Simulation summary

Task: estimate the rev-vdW-DF2 result for the band of the O-H stretch of hydrogen-bonded OH bonded to Al and Si (one mode per cell) at the reacting site after the step Al-O-H* + HfCl4 → Al-O-HfCl3* + HCl (earlier: AlMe3 monomer binds at O-H and loses Me as CH4, then H2O replaces the grafted group's Me with OH, releasing CH4 (twice)) on hydroxylated (101) face of α-cristobalite SiO2 with 4.9 OH nm⁻² present as single silanols (1.6 nm² surface cell) (remark: not checked against measurements; the product may have lower forms).
Answer: infrared band strength per cell for out-of-plane polarisation 260 km/mol